compound; symmetry; case; method; remark; result
PbFe2HfO6; Pmn21; -; PBEsol+DMFT; not the ground state; "max. long-lived d moment (PM state) 4.702 μB; highest instantaneous on-site magnetic moment of the d electrons 4.730 μB"
Sc3PdGa2; P4/mmm; -; PBEsol+DMFT; -; "max. long-lived d moment (PM state) 0.010 μB; highest instantaneous on-site magnetic moment of the d electrons 0.769 μB; effective mass enhancement 1.004"
Y2CoZn; P4/mmm; -; PBEsol+DMFT; -; "max. long-lived d moment (PM state) 0.614 μB; highest instantaneous on-site magnetic moment of the d electrons 1.565 μB"
CoPdAs6; C2/m; (1 0 0) face, 8.4 Å thick; PBEsol+DMFT; -; "max. long-lived d moment (PM state) 0.041 μB; highest instantaneous on-site magnetic moment of the d electrons 1.343 μB; effective mass enhancement 1.052"